Computed values

compound & symmetry & theory & energy separation between the two highest valence bands [eV] \\
\hline
Mg₃AsN & R3̄c & r²SCAN & 0.00 \\